Calculated properties

SiC (P63mc, no. 186), interstitial Li at the C core of the vacancy-type Frank partial dislocation, 4H polytype, Burgers vector 1/4[0001], line along ⟨11-20⟩, fault plane (0001), lowest core structure found, one defect per 12.3 Å of line | HSE06 on r2SCAN geometries (remark: the same calculation in r2SCAN missed its lab check in Si) | binding energy to the dislocation (positive if they attract, Fermi level at mid-gap, charge 0 at the core and +1 in the bulk) 1.40 eV | binding energy to the dislocation (positive if they attract, charge +1) 1.04 eV
Si (Fd-3m, no. 227), V interstitial at the 90° Shockley partial dislocation, Burgers vector 1/6⟨112⟩, line along ⟨110⟩, glide plane (111), core structure: glide set, with the double-period reconstruction, one defect per 15.4 Å of line | HSE06 on r2SCAN geometries (remark: the same calculation in r2SCAN missed its lab check) | binding energy to the dislocation (positive if they attract, charge +1) 0.43 eV | binding energy to the dislocation (positive if they attract, charge +2) 0.26 eV | binding energy to the dislocation (positive if they attract, charge 0) 0.44 eV